With r²SCAN+rVV10, we obtain for the band of the Ge-Si stretch of SiH2 bonded to Ge and Si (mixed with the motion of the slab's own bonds; one mode per cell) at the reacting site after the step Si2H6(g) → Si2H5* + H* (at the two atoms of one dimer (bare Si and bare Ge)) on clean Si(001)-(2×1) surface (lateral cell size 2.4 nm²) (remark: the product may have lower forms) a mean internuclear distance r of the bonds taking part in the stretch of 2.382 Å, a longitudinal Cartesian force constant between the bonded atoms of 8.1 eV/Å² and an assigned motion's contribution to the vibrational band of 25 %.